Simulation summary

DFT (PBE) gives Cs6Se4Zn [P63mc] an electron effective mass of 0.31 electron masses. HSE06 hybrid DFT gives the (110) CaH2 surface [Fm-3m] (d_slab = 22.8 Å) an ionization energy of 3.13 eV. DFT (PBE) gives a neutral H interstitial defect in In2NP [R3m] (supercell size: 28 atoms, reference: pure elements) a formation energy of -0.48 eV. MACE-MPA-0 (machine-learned potential) predicts that Heusler AlCrFe2 has a formation energy of -0.17 eV per atom. r2SCAN meta-GGA predicts that AlGaInO6Sc [R3] has an elastic constant C44 of 90.72 GPa, a highest zone-centre vibration of the computed cell of 684.4 cm⁻¹, a Poisson's ratio (Hill average) of 0.299, a longitudinal speed of sound in a polycrystal of 7.806 km/s, a transverse speed of sound in a polycrystal of 4.182 km/s and an elastic Debye temperature of 633.5 K. MACE-MPA-0 (machine-learned potential) predicts that ordered Cd0.25Mg0.75S0.25Te0.75 [Pmm2] has a volume of 32.0 Å³ per atom. WC gives the (10-10) surface of wurtzite MgTe [P63mc] (8.0 Å film) an electron affinity of 3.44 eV. r2SCAN meta-GGA predicts that substitutional Bi on the Sn site in S3SnSr [Pnma] (1/8 substitution) (remark: doubtful: the moment doesn't fit the electron count, so bands are partly filled on this k-mesh) has a calculated widest gap near the Fermi level of 0.798 eV and a calculated gap between filled and empty levels of 0.000 eV. DFT-LDA predicts that the (010) CoFe2Ni surface [Cm] (d_slab = 3.8 Å) has a density of states within about 0.2 eV of the Fermi level of 1.256 states/eV per atom, a spin polarisation near the Fermi level of -70.00 % and a largest spin moment on one atom of 2.965 μB. r2SCAN meta-GGA gives the (001) NaCl-type BiLu surface (d_slab = 9.2 Å) (remark: doubtful: it includes the strain energy of another functional's geometry) a surface energy of 0.53 J/m². r²SCAN+D3(BJ) gives a two-dimensional crystal of Ga5InTe6 [Cm] (layer count 2) a cleavage energy of 0.26 J/m². DFT (PBEsol) gives the (0001) GeSiW surface [P3212] (d_slab = 6.7 Å) a mean distance to the nearest neighbour of 2.528 Å, a distance between the film's outermost nuclei of 4.882 Å and a shortest distance between two atoms of 2.438 Å. PET-OMAD-S (machine-learned potential) predicts that a neutral Sn antisite on the Si site in ordered Sn0.75Si0.25C [P-43m] (supercell size: 32 atoms, reference: pure elements) has a formation energy of 1.68 eV. r2SCAN meta-GGA predicts that the (100) rutile HfO2 surface (d_slab = 12.0 Å) has a calculated band gap of 4.60 eV. When bulk HfO2 (phase not stated) is measured, the band gap is 5.9 eV. DFT (PBE) gives the (111) Cu3Au-type MnNi3 surface (d_slab = 4.0 Å) a work function of 4.75 eV. PBE+D3(BJ) predicts that P substituting for S in LiGaS2 [P-3m1] (1 in 18) (remark: doubtful: it includes the strain energy of another functional's geometry) has a substitution energy of 2.60 eV. rigid-ion Morse (force field) gives the (110) rutile O2Sn surface [P42/mnm] (d_slab = 10.1 Å) a surface energy of 1.94 J/m². DFT-LDA predicts that the (101) beta-Cu2HgI4 surface (d_slab = 16.2 Å) has an electron affinity of 4.06 eV. DFT (PBEsol) gives ordered Ga0.2Al0.8P [I-4] a calculated smallest direct gap of 1.997 eV. MACE-MPA-0 (machine-learned potential) predicts that Br substituting for S (site 2 of 2) in Cd3SSeTe [P3m1] (1 in 6) has a substitution energy of -0.02 eV. HSE06@PBE gives polar orthorhombic O2Zr a calculated band gap of 5.86 eV. Experimentally, O2Zr (phase not stated) has a band gap of 5.6 eV (nominal reported gap). PBE+D3(BJ) predicts that a two-dimensional crystal of InS [P-6m2] (layer count 3) has a mean distance to the nearest neighbour of 2.529 Å, a height between the outermost atoms of 21.24 Å and a mean spacing of the layers of 8.035 Å. TPSS predicts that the neutral Sn vacancy in NiAs-type PtSn (supercell of 32 atoms) has a density of states within about 0.4 eV of the Fermi level of 0.386 states/eV per atom. DFT (PBE) gives the (110) 3C-GaP surface (d_slab = 7.7 Å) a calculated band gap of 1.34 eV. In the lab, bulk GaP (zincblende, F-43m) shows a band gap of 2.25 eV (300 K).